Simulation summary

Measurements on YNbO4 (C2/c) find an optical gap of 4.1 eV (absorbance spectrum). DFT-LDA gives fergusonite YNbO4 [C2/c] a calculated largest eigenvalue gap in the neighborhood of the Fermi level of 3.592 eV and a calculated HOMO-LUMO energy gap ΔEHL of 3.592 eV.
HSE06 hybrid DFT predicts that Ca₆GePd₂ [P31m] has a DOS within ~0.4 eV of EF of 0.460 states/eV per atom.
BEEF-vdW predicts that a neutral Ta vacancy (site 2 of 3) in ZrTa3Nb4 [P4/mmm] (32-atom cell) has a DOS within ~0.4 eV of EF of 1.314 states/eV per atom.
MS-PBEl gives the neutral Cu vacancy in Ba₂CuNi [R3m] (28 atoms/cell) a DOS within ~0.4 eV of EF of 0.820 states/eV per atom.
r2SCAN+SOC gives Ta5GaSi2 [I4/mcm] a DOS within ~0.4 eV of EF of 0.230 states/eV per atom.
r2SCAN meta-GGA gives Ta substituting for Ga in chalcopyrite CuGaS2 [I-42d] (1 in 8) (remark: doubtful: two programs disagree under PBEsol) a calculated HOMO-LUMO energy gap ΔEHL of 0.079 eV.
SG4 gives the (100) surface of Ba2Cu2O3 [C2/m] (6.5 Å film) an IP of 3.31 eV.
rMS-RPBEl gives a CrF₆Rb(112̄0) slab [R3̄] (3.8 Å thick film) a calculated band gap of 0.63 eV.
r2SCAN meta-GGA gives Cu₈K₄Nb₄Se₁₅Te [Cm] a calculated largest eigenvalue gap in the neighborhood of the Fermi level of 1.599 eV and a calculated HOMO-LUMO energy gap ΔEHL of 1.599 eV.
r2SCAN meta-GGA predicts that a neutral Sc-on-Mg antisite (next to 1 Mg, 3 Sc and 12 Zn) in Mg3ScZn8 [P3m1] (36-atom cell) has an avg. 1NN radial relaxation around the defect (+ outward, − inward) of -0.009 Å and a greatest distance moved by any host atom of 0.034 Å.
GGA-PBEsol predicts that AuMgRbTe₂ [Cmme] has an average volume per atom of 32.9 A^3/atom.
GGA-PBEsol predicts that neutral interstitial C in Al₃Hf₂Zr₂ [Cmmm] (28 atoms/cell) has a DOS within ~0.4 eV of EF of 0.607 states/eV per atom.